V₃Cr₃C(1 1 1) (No. 227) by the study of adsorption in HSE06+D4 (starting from r²SCAN's structures) → adsorption energy of OH by HSE06+D4 -2.49 eV, adsorption energy of Cl by HSE06+D4 -2.99 eV, adsorption energy of Cl less that of OH by HSE06+D4 -0.50 eV
Bi₁₂MnO₂₀(1 1 0) (No. 23), slab: large by the study of adsorption in HSE06+D4 (starting from r²SCAN's structures) → adsorption energy of OH by HSE06+D4 0.16 eV